Simulation summary

formula, method, remark, energy of the surface-bond-breaking configuration relative to the lowest-energy intact configuration [eV]
a 3-atom Ir cluster on α-cristobalite SiO2(101) with 4.9 Cl per nm², r²SCAN+rVV10, "this method missed its lab check; reactions weren't searched for, so a lower one may exist", -3.43